Within GGA-PBE, ordered Sc0.125Ga0.125Al0.75N (C2/m) is found to have an electron effective mass of 0.64 m_0.

ZnLa2SiO6 (P4/mmm) was studied in SevenNet-l3i5 (machine-learned potential), where its bulk modulus equals 182 GPa.

Ni3Pt3Fe2 (P4mm) (uniaxially strained by +2% along [001], zero transverse strain) was studied in GGA-PBEsol, where its D(E) averaged from about 0.2 eV below to about 0.2 eV above E_F equals 0.852 states/eV per atom, its spin polarization near the Fermi level equals -55.24 %, its maximum local spin moment equals 3.093 Bohr magnetons and its strain energy equals 3.873 meV atom⁻¹.

Within rSCAN, Ta2InLuO8 (P2) (ε_biax = +3% in the (001) plane) (remark: doubtful) is found to have a directional harmonic mean hole mass ⟨1/m_h*⟩⁻¹ of 2.145 m_0.

TiMoN2 (P-6m2) was studied in GGA-PBE, where its D(E) averaged from about 0.2 eV below to about 0.2 eV above E_F equals 0.333 states/eV per atom and its Fermi velocity averaged over the Fermi surface equals 2.085 10⁵ m/s.

ZnNaP (P6_3mc) (cell parameters taken from NaSnP) was studied in GGA-PBEsol, where its lowest zone-center optical phonon frequency (negative if imaginary) equals -33.01 1/cm.

Within GGA-PBEsol, a sheet of ZrTiTe4 (-1.5% biaxial strain in its plane) is found to have a mean nearest-neighbor separation of 2.777 Å, a distance between the outermost atomic planes of 3.672 Å, a shortest center-to-vertex distance in the Te coordination polyhedron of 2.759 Å and a largest Te–ligand distance in the first coordination shell of 2.850 Å.

ordered W0.25Mo0.75S1.5Se0.5 (Pm) (uniaxially strained by -1% along [010]) was studied in PET-OMat-S+D3(BJ) (machine-learned potential), where its average volume per atom equals 18.0 Å3/atom.